compound, space group, system, method, remark, result
monoclinic InAl₃Sb₂As₂, #8, "+1.6% biaxial strain in the (010) plane, other dimensions held", PET-MAD-S 1.6+D3(BJ) (machine-learned potential), -, strain energy per atom 5.874 meV per atom; ⟨σ∥⟩ (tension positive) 2.111 GPa
tetragonal In₂GeTe, #122, -1.6% biaxial strain in the (001) plane, GGA-PBEsol, -, atomic volume 32 Å³ per atom
triclinic ZnCd₂Al₂Te₆, #1, -, r2SCAN meta-GGA, -, "lowest optical-branch frequency at the BZ center (negative for an imaginary mode) 37.57 1/cm; relative permittivity εr (electronic contribution, averaged over directions) 7.014; directionally averaged long-wavelength refractive index 2.648"
orthorhombic GaO, #71, at 2 GPa, PET-OMAD-S (machine-learned potential), -, atomic volume 13 Å³ per atom
orthorhombic In₄AlP₃Sb₂, #44, at 6 GPa, GGA-PBEsol, -, atomic volume 25 Å³ per atom
PbGe7, I-42m, -, PET-OMat-S (machine-learned potential), -, atomic volume 26 Å³ per atom
K4BeP2, R-3m, -, GW (G0W0@PBEsol), -, calculated band-gap energy 2.3 eV
monoclinic MgB₂Se₃S, #8, -, HSE06 hybrid DFT, doubtful: it includes the strain energy of another functional's geometry, "energy of mixing ΔE_mix (reference states: MgB₂S₄ and MgB₂Se₄, both in space group I4/m) 3.229 meV per atom"